Simulation summary

According to PET-MAD-S 1.6 (machine-learned potential), neutral interstitial Al in titanium aluminide (TiAl) (P3m1, No. 156) (40-atom host supercell, Al-rich regime) (remark: doubtful: a label or description may not fit the structure that was computed) has a defect formation energy of 2.50 eV.